DFT results

Formula  Symmetry  Method  Result
monoclinic Na2Hg2OsO6  C2/m, monoclinic  r2SCAN shifted to the HSE06 gap  theoretical E_onset − E_g 0.13 eV; threshold energy for direct absorption of 10 per micrometer 3.75 eV; coefficient of direct absorption for 589 nm light 0.00 per μm; ideal solar cell efficiency for a 0.5 μm thick absorber with direct absorption only 15.5 %
rhombohedral Ba6Rh2S  R-3, rhombohedral  r2SCAN meta-GGA  interstitial electron count per f.u. 0.33
tetragonal LaEuIr2B2N2  P4mm, tetragonal  r2SCAN meta-GGA  site-projected magnetic moment of Eu 6.45 Bohr magnetons
tetragonal RhPd9Cu2  P4/mmm, tetragonal  r2SCAN meta-GGA  saturation magnetisation μ_0M_s 0.26 T; DOS spin polarization at E_F -35 %
cubic Fr2NaAcBr6  Fm-3m, cubic  r2SCAN+rVV10  volume 40 Å^3/atom
orthorhombic Rb2Al2P2S9  Pmn2_1, orthorhombic  r2SCAN+rVV10  valence-band separation E_v1 − E_v2 0.00 eV
orthorhombic Bi3PtO7  C222_1, orthorhombic  r2SCAN meta-GGA  ω_p 1.71 eV; root-mean-square Fermi velocity 2.30 ×10⁵ m/s; ρ_0 × λ 40.1 ×10⁻¹⁶ Ω m²; lowest Drude plasma frequency 1.19 eV; largest intraband plasma frequency 2.03 eV; ρλ product along the best axis 26.5 ×10⁻¹⁶ Ω m²
langasite-type Pb3Mn3(TeO6)(PO4)2  -  r2SCAN+U shifted to the HSE06 gap  threshold energy for direct absorption of 1 per micrometer 4.23 eV; theoretical E_onset − E_g 0.76 eV; threshold energy for direct absorption of 10 per micrometer 5.53 eV; coefficient of direct absorption for 589 nm light 0.00 per μm; ideal solar cell efficiency for a 0.5 μm thick absorber with direct absorption only 0.0 %